First-principles data

Crystal  Symmetry  Case  Functional  Remark  Result
NbWSe4  C2/m  -1% biaxial strain in the (100) plane  PBE+D3(BJ)  -  maximum distance from Se to its first-shell neighbors 2.586 Å; lattice strain Δd/d0 of the (100) planes 0.343 %
Mg1 Se1 Te1 Zn1  Pmm2, No. 25  -  GGA-PBEsol  -  maximum distance from Se to its first-shell neighbors 2.578 Å
Se1 Sn1  -  sheet, isotropic in-plane strain of -2%  GGA-PBE  doubtful  maximum distance from Se to its first-shell neighbors 3.115 Å
Cu3 S2 Se2 Ta1  Cmm2, No. 35  ε_biax = +1% in the (001) plane  GGA-PBEsol  -  maximum distance from Se to its first-shell neighbors 2.474 Å; lattice strain Δd/d0 of the (001) planes -0.304 %
In1 Se4 V1  P21/c, No. 14  [010] axis strained uniaxially by -1%  GGA-PBEsol  -  maximum distance from Se to its first-shell neighbors 2.892 Å; mean transverse strain ε_trans 0.250 %
Cd1 S3 Se3 Zn5  Cm, No. 8  ε_biax = +1.5% in the (100) plane  DFT-LDA  -  maximum distance from Se to its first-shell neighbors 2.569 Å; lattice strain Δd/d0 of the (100) planes -1.022 %
In4Se3  Pnnm  +3.6% biaxial strain in the (001) plane  GGA-PBEsol  -  maximum distance from Se to its first-shell neighbors 3.137 Å; lattice strain Δd/d0 of the (001) planes -2.604 %
Hf2 Se6 Sn1  Immm, No. 71  at 4 GPa  GGA-PBE  -  maximum distance from Se to its first-shell neighbors 3.062 Å; dilatation ΔV/V -5.404 %
S1 Sb4 Se2 Te3  Cm, No. 8  ε_biax = -2% in the (001) plane  PBE+D3(BJ)  -  maximum distance from Se to its first-shell neighbors 2.979 Å; lattice strain Δd/d0 of the (001) planes 1.677 %
Pd2 Se3 Te1  P21, No. 4  ε_biax = +1.6% in the (010) plane  GGA-PBEsol  -  maximum distance from Se to its first-shell neighbors 2.689 Å; lattice strain Δd/d0 of the (010) planes -1.638 %
GeSc2SeTe3  Imm2  -  GGA-PBE  -  maximum distance from Se to its first-shell neighbors 2.907 Å
Hf1 S2 Se2 Zr1  Cm, No. 8  [001] axis strained uniaxially by +1.5%  PBE+D3(BJ)  -  maximum distance from Se to its first-shell neighbors 2.707 Å; mean transverse strain ε_trans -0.265 %
Sb4Se3S3  Pmn21  -2.4% biaxial strain in the (010) plane  PBE+D3(BJ)  -  maximum distance from Se to its first-shell neighbors 3.004 Å; lattice strain Δd/d0 of the (010) planes 2.826 %
SnGe4Se5  Cm  -2% biaxial strain in the (001) plane  GGA-PBEsol  -  maximum distance from Se to its first-shell neighbors 3.033 Å; lattice strain Δd/d0 of the (001) planes 2.393 %
Mo1 Nb2 Se8 W1  Pmm2, No. 25  ε_biax = +1% in the (010) plane  r2SCAN+D3(BJ)  -  maximum distance from Se to its first-shell neighbors 2.613 Å
Ge1 Sb2 Se2 Te2  Imm2, No. 44  -  r²SCAN  -  maximum distance from Se to its first-shell neighbors 3.072 Å
S3 Se1 Sn2  Cm, No. 8  ε_biax = +1.5% in the (100) plane  PBE+D3(BJ)  -  maximum distance from Se to its first-shell neighbors 2.711 Å; lattice strain Δd/d0 of the (100) planes -1.550 %
Mo1 Se4 Te4 W3  Pm, No. 6  [100] axis strained uniaxially by +1.2%  rev-vdW-DF2  -  maximum distance from Se to its first-shell neighbors 2.563 Å; mean transverse strain ε_trans -0.256 %
W3MoSe8  Imm2  -1.5% biaxial strain in the (010) plane  PBE+D3(BJ)  -  maximum distance from Se to its first-shell neighbors 2.528 Å; lattice strain Δd/d0 of the (010) planes 0.612 %
Cd3 S5 Se1 Zn3  Pmm2, No. 25  at 4 GPa  GGA-PBEsol  -  maximum distance from Se to its first-shell neighbors 2.648 Å; dilatation ΔV/V -4.083 %
Mo4 Se7 Te1  Pm, No. 6  ε_biax = +1.5% in the (001) plane  PBE+D3(BJ)  -  maximum distance from Se to its first-shell neighbors 2.544 Å; lattice strain Δd/d0 of the (001) planes -0.620 %
Cd3SeTe2  Imm2  -  GGA-PBEsol  -  maximum distance from Se to its first-shell neighbors 2.664 Å
Pt3 Se8 Sn1  C2/m, No. 12  ε_biax = -1% in the (100) plane  PBE+D3(BJ)  -  maximum distance from Se to its first-shell neighbors 2.704 Å; lattice strain Δd/d0 of the (100) planes 1.752 %
WPtSe4  P2/m  at 1 GPa  rVV10  -  maximum distance from Se to its first-shell neighbors 2.617 Å; dilatation ΔV/V -2.218 %